First-principles data

harmonic transition-state theory on r2SCAN+rVV10//rev-vdW-DF2 predicts that CH3OH* → CH3* + OH* on the Mo(110) surface with 2.3 (Cp) nm⁻² preadsorbed (1.75 nm² cell) (remark: the same calculation in rev-vdW-DF2 missed its lab check on clean surfaces' barriers) has a log10 k_f(200 °C) in s⁻¹ of 4.7, a log10 k_f(300 °C) in s⁻¹ of 6.4, a log10 k_f(400 °C) in s⁻¹ of 7.5 and a base-10 logarithm of the per-site reverse rate constant in s⁻¹ at 300 °C and unit coverages of -12.6.
harmonic transition-state theory on rev-vdW-DF2 gives the reaction Ru(Me-amd)2(CO)2* → Ru(Me-amd)2(CO)* + CO* on Ru(0001) precovered with 3.8 NH per nm² (1.59 nm² cell, Me-amd: N,N'-dimethylacetamidinate) (remark: this method missed its lab check on clean surfaces' barriers; may be too fast, as any rise to the separated fragments isn't counted) a log10 k_f(200 °C) in s⁻¹ of 9.8, a log10 k_f(300 °C) in s⁻¹ of 10.5, a log10 k_f(400 °C) in s⁻¹ of 10.9 and a log10 of the unblocked reaction probability per gas-surface encounter at 300 °C (no blocking by the layer) of 0.0.
harmonic transition-state theory on RPBE//rev-vdW-DF2 gives the reaction Rh(MeCp)(chd)* + O* → Rh(chd)* + cyclo[C(CH3)(O)CHCHCHCH]* on Rh(211) (chd: 1,3-cyclohexadiene) (remark: an adsorbate's ring lies on the surface, and has nearly left its metal; the barrier may be too low, as DFT didn't follow the whole path; only an estimate, as no saddle converged) a log10(k_f/s⁻¹) at 200 °C, per site at unit coverages of 0.7, a log10(k_f/s⁻¹) at 300 °C, per site at unit coverages of 2.9 and a log10(k_f/s⁻¹) at 400 °C, per site at unit coverages of 4.4.
harmonic transition-state theory on rev-vdW-DF2 predicts that *CHCHCCHO → *CHCHCCO + *H over Ir(100) (remark: this method missed its lab check on barriers) has a log10 k_f(200 °C) in s⁻¹ of 8.1, a log10 k_f(300 °C) in s⁻¹ of 9.2, a log10 k_f(400 °C) in s⁻¹ of 10.0 and a base-10 logarithm of the per-site reverse rate constant in s⁻¹ at 300 °C and unit coverages of 7.6.